Calculations on CdIn15O24 (space group P2/c) with r2SCAN (remark: the magnetic order is undecided) yield a magnetization M of 0.03 μB/atom.
With HSE06, we obtain for LiInTe (space group P4/nmm, no. 129) a calculated lowest direct bandgap of 0.97 eV and a calculated band gap in the presence of spin-orbit coupling of 0.89 eV.
With r2SCAN+U, we obtain for Sr4Co3TeO12 (space group R-3, no. 148) a density of 5.96 g/cm³ and an E_hull (compound itself excluded from the hull) of 69 meV atom⁻¹.
Calculations on Ca2Dy15I16Cl31 (space group P1, no. 1) with HSE06 (remark: 4f levels left out) yield a calculated energy gap of 1.15 eV.
Calculations on Al5As3S3 (space group P21) with r2SCAN+rVV10 yield a magnetization M of 0.00 μB/atom.
Calculations on the (01-12) face of K3Na3Bi7Te14 (space group R-3, no. 148) with r2SCAN+rVV10 yield a surface energy per unit area of 0.38 J/m2.
With r2SCAN+rVV10, we obtain for Cd3BeSe4 (space group P-43m) a magnetization M of 0.00 μB/atom.
Calculations on the (041) face of tungsten disilicide (WSi2) (space group C2/m, no. 12) with r2SCAN yield a surface energy per unit area of 2.12 J/m2.